Calculations on a bismuth substitutional on tellurium in wurtzite MgTe (-0.5% biaxial strain in the (0001) plane, 1/18 doping) with SevenNet-l3i5 (machine-learned potential) yield a substitution energy of 1.75 eV.
Calculations on Sc4AlInN6 (space group No. 65) with PBE+rVV10L (remark: doubtful: the cell and its end members may not have kept one structure) yield an energy of mixing from Sc2InN3 and Sc2AlN3 in the I4/mmm structure of 21.00 meV/atom.
Calculations on a bismuth substitutional on silicon in SnSiO4 (space group No. 65) (site fraction 1/4) with PBEsol (remark: doubtful) yield a substitution energy of 5.94 eV.
Calculations on a (110)-oriented Y2Sc2InN5 surface (space group No. 139) (4.7 Å thick layer) with LDA yield an electron affinity of 3.35 eV.
Calculations on a phosphorus substitutional on selenium in PdSe2 (space group No. 205) (site fraction 1/16) with rVV10 yield a density of states within about 0.4 eV of the Fermi level of 0.571 states/eV per atom.
With PBEsol, we obtain for Cd2ZnTe3 (space group No. 119) a calculated widest gap near the Fermi level of 0.744 eV and a calculated gap between filled and empty levels of 0.744 eV.
Calculations on Hg substituting for Al in In2Ga3AlAs6 (space group P3m1) (1 in 4) with PBE (remark: doubtful: the moment doesn't fit the electron count, so bands are partly filled on this k-mesh) yield a net spin moment of the cell of 0.775 μB and a largest spin moment on one atom of 0.059 μB.
With PET-MAD-S 1.6+D3(BJ) (machine-learned potential), we obtain for AlB3N4 (space group Cm) an energy of mixing from BN and AlN in the P63mc structure of 301.0 meV/atom.